Task: estimate the PBEsol result for Na2O6IBr in P21 (remark: doubtful).
Answer: effective mass of electrons 2.39 m₀

Q: What does r2SCAN+rVV10 give for Mg₂Zn₅CdO₈ in P1, No. 1?
A: The effective mass of electrons is 0.23 m₀.

Task: estimate the LDA result for a 2D slab of BN in P-6m2, No. 187 (4L).
Answer: effective mass of electrons 0.53 m₀

Task: estimate the LDA (VWN) result for a 2D slab of 2H-WTe₂ (1L).
Answer: effective mass of electrons 0.32 m₀